We ran Boltzmann equation in PET-MAD, on a structure that the potential relaxed and DFT didn't on CuGaGe2P4 (space group P-42m) (temperature: 300) and found that its proportion of lattice thermal conductivity due to interband phonon tunnelling at 300 K (Boltzmann transport, machine-learned interatomic potential) is 0.35 %, its 4ph share of the total scattering rate of heat-carrying phonons at 300 K (phonon BTE with an ML potential) is 14.3 %, its Λ at κ_cum/κ_L = 0.5 (MLP-based phonon BTE, 300 K) is 365.0 nm, its κ_ph(300 K) along a from Boltzmann transport with a machine-learned force field is 40.46 W m-1 K-1, its b-axis lattice thermal conductivity at 300 K (machine-learned interatomic potential, phonon BTE) is 40.46 W m-1 K-1 and its lattice thermal conductivity along [001] at 300 K obtained by solving the BTE with MLIP force constants is 38.56 W m-1 K-1.
We ran r2SCAN's bands fitted to HSE06's (with spin-orbit coupling) on Pb2SeS (space group No. 166) (temperature: 900, bands: hse06, carriers: holes, doping: 19) and found that its E_CBM − E_VBM of the bands used (HSE06+SOC) is 0.30 eV.
When Cu2MoO4 (space group No. 148) (temperature: 300) is calculated with Boltzmann equation in r2SCAN+U, the average phonon linewidth-to-frequency ratio at 300 K from the Boltzmann transport equation with r2SCAN+U is 23.6 %.
When the (101) surface of CaAg4Al8Si (space group P4mm) is calculated with r2SCAN meta-GGA, the γ_surf is 1.10 J m⁻².